First-principles data

| Formula | Space group | System | Functional | Mean distance to the nearest neighbour [Å] | Distance between the film's outermost nuclei [Å] | Shortest distance between two atoms [Å] |
|---|---|---|---|---|---|---|
| ZrMoSi(100) surface | #62 | 13.9 Å thick film | r2SCAN | 2.583 | 12.88 | 2.418 |
| CoNi2Zn(110) surface | #123 | 3.6 Å thick film | r2SCAN | 2.399 | 2.116 | 2.365 |
| LaIrGa3(100) surface | #107 | 6.4 Å thick film | r2SCAN | 2.624 | 4.677 | 2.450 |
| HgZnO2 | R-3m | (11-20) surface, 8.0 Å film | r2SCAN | 1.975 | 6.627 | 1.932 |
| ZnTiN2 | Pna21 | (010) surface, 6.5 Å film | HSE06 | 1.882 | 4.892 | 1.761 |
| CaPdPtGe2 | P4/nmm | (100) surface, 8.6 Å film | r2SCAN | 2.577 | 6.890 | 2.427 |
| NbRu3(0001) surface | #194 | 4.3 Å thick film | r2SCAN | 2.542 | 2.041 | 2.542 |
| Ni2Sn3(0001) surface | #167 | 10.9 Å thick film | PBEsol | 2.489 | 10.20 | 2.346 |
| SrMg2PtGa | I4mm | (100) surface, 8.7 Å film | r2SCAN | 2.687 | 6.666 | 2.419 |
| Fe4Pt4Ni(110) surface | #139 | 11.4 Å thick film | PBEsol | 2.598 | 9.529 | 2.585 |
| TiNiGe2(101) surface | #129 | 10.1 Å thick film | r2SCAN | 2.462 | 9.709 | 2.239 |
| SrCaPdGa | Amm2 | (110) surface, 10.7 Å film | r2SCAN | 2.780 | 9.472 | 2.474 |